Crystal, Case, Functional, Remark, Result
interstitial O at the asymmetric 52.2° grain boundary (3 -4 0)/(2 -11 10) (Σ75) in bcc Mo, "site ranked 73 of 142 from the most stable by a learned potential, 0.67 solute atoms per nm²", LAK + Landauer transport, the same calculation in r2SCAN missed its lab check on pure metals' clean boundaries, solute contribution to the specific grain boundary resistance 0.055 fΩ m²; area-normalized resistance 1.05 fΩ m²; mean electron reflection probability for incidence from the (3 -4 0) grain 54.9 %; mean electron reflection probability for incidence from the (2 -11 10) grain 54.1 %; specific Landauer conductance (per unit area) 0.5170 ×10¹⁵ S/m²
O guest atom in an interstitial hole of the asymmetric 77° (9 -5 -4 -3)/(-3 8 -5 -7) grain boundary of A3 (hcp) Ru, "site 22 of 116, sorted from most to least stable with an ML potential, 1.09 solute atoms nm⁻²", PBEsol + Landauer transport, the same calculation in r2SCAN missed its lab check on pure metals' clean boundaries, solute contribution to the specific grain boundary resistance 0.062 fΩ m²; area-normalized resistance 0.768 fΩ m²; mean electron reflection probability for incidence from the (9 -5 -4 -3) grain 53.2 %; mean electron reflection probability for incidence from the (-3 8 -5 -7) grain 56.6 %; specific Landauer conductance (per unit area) 0.7145 ×10¹⁵ S/m²
Si impurity in a Σ3 [1-10](112) symmetric tilt boundary of FCC Ir, "solute in place of Ir, solute density per area 2.76 nm⁻²", PBEsol + Landauer transport, the same calculation in r2SCAN missed its lab check on pure metals' clean boundaries; may not be converged, solute contribution to the specific grain boundary resistance 0.13 fΩ m²; area-normalized resistance 0.693 fΩ m²; mean probability of electron backscattering at the interface 58.1 %; specific Landauer conductance (per unit area) 0.8391 ×10¹⁵ S/m²
N-doped Σ5 (310)[001] symmetric tilt grain boundary in fcc Cu, "interstitial impurity, 1.24 impurity atoms per nm²", PBEsol + Landauer transport, the same calculation in r2SCAN missed its lab check on pure metals' clean boundaries; may not be converged, solute contribution to the specific grain boundary resistance 0.192 fΩ m²; area-normalized resistance 0.343 fΩ m²; mean probability of electron backscattering at the interface 28.2 %; specific Landauer conductance (per unit area) 0.8236 ×10¹⁵ S/m²
interstitial B at the Σ3 (111)[1-10] symmetric tilt grain boundary in CsCl-type RuAl, 1.62 at/nm² of solute, LAK + Landauer transport, the same calculation in r2SCAN missed its lab check on pure metals' clean boundaries; the solute changed the boundary's structure; may not be converged, solute contribution to the specific grain boundary resistance 0.3 fΩ m²; area-normalized resistance 1.83 fΩ m²; mean probability of electron backscattering at the interface 71.7 %; specific Landauer conductance (per unit area) 0.3914 ×10¹⁵ S/m²
Sc-doped Σ5 (210)[001] symmetric tilt grain boundary in fcc Rh, "solute in place of Rh, solute density per area 3.1 nm⁻²", PBEsol + Landauer transport, the same calculation in r2SCAN missed its lab check on pure metals' clean boundaries; may not be converged, solute contribution to the specific grain boundary resistance 0.158 fΩ m²; area-normalized resistance 0.475 fΩ m²; mean probability of electron backscattering at the interface 52.7 %; specific Landauer conductance (per unit area) 1.109 ×10¹⁵ S/m²
substitutional Al on the Ni site at the Σ7(321)[-111] symmetric tilt grain boundary in CsCl-type NiAl, 1.09 at/nm² of solute, r2SCAN + Landauer transport, this method missed its lab check on pure metals' clean boundaries; may not be converged, solute contribution to the specific grain boundary resistance 0.043 fΩ m²; area-normalized resistance 0.782 fΩ m²; mean probability of electron backscattering at the interface 44.9 %; specific Landauer conductance (per unit area) 0.5747 ×10¹⁵ S/m²
interstitial B at the (112)[1-10] symmetric tilt grain boundary in C11b MoSi2, 4.89 solute atoms per nm², r2SCAN + Landauer transport, "this method missed its lab check on pure metals' clean boundaries; the functionals differ widely on the added resistance; may not be converged; sensitive to the cell, as the crystal has few channels", solute contribution to the specific grain boundary resistance -2.1 fΩ m²; area-normalized resistance 12.8 fΩ m²; mean probability of electron backscattering at the interface 62.5 %; specific Landauer conductance (per unit area) 0.04885 ×10¹⁵ S/m²
(110) twin grain boundary in MnP-type NiSi decorated with interstitial F atoms, 1.47 at/nm² of solute, LAK + Landauer transport, the same calculation in r2SCAN missed its lab check on pure metals' clean boundaries, solute contribution to the specific grain boundary resistance 0.46 fΩ m²; area-normalized resistance 1.65 fΩ m²; mean probability of electron backscattering at the interface 49.7 %; specific Landauer conductance (per unit area) 0.3015 ×10¹⁵ S/m²
Cl substituting for Sc at the Σ3 (112)[1-10] symmetric tilt grain boundary in L12 Al3Sc, 1.22 at/nm² of solute, PBEsol + Landauer transport, the same calculation in r2SCAN missed its lab check on pure metals' clean boundaries; may not be converged, solute contribution to the specific grain boundary resistance 0.14 fΩ m²; area-normalized resistance 1.88 fΩ m²; mean probability of electron backscattering at the interface 51.4 %; specific Landauer conductance (per unit area) 0.2741 ×10¹⁵ S/m²